Computed values

r²SCAN+rVV10 gives the (31-2) surface of trifluoramine oxide (NOF3) (#14) a surface energy of 0.11 J/m². DFT (r2SCAN) predicts that VSO4 (Cmcm) has a shear modulus μ of 48 GPa and a Young's modulus of 120 GPa. r²SCAN+rVV10, from the optical spectrum gives CuHf4S8 (#216) a free-carrier plasma energy of 2.66 eV. DFT (r2SCAN) predicts that ordered MnGe0.25Si0.75 (#4) has an E_f of -0.25 eV/atom.